First-principles data

HSE06 hybrid DFT gives Cs2MnF4 [I4/mmm] (remark: not the ground state) a volume per atom of 20.2 A^3/atom.
PET-MAD-S 1.6 (machine-learned potential) gives orthorhombic Zr2Ti2Si3GeTe4 [#42] (remark: doubtful: it relaxed to a cell whose proportions differ from the given one's by over 8%) a volume per atom of 22.2 A^3/atom.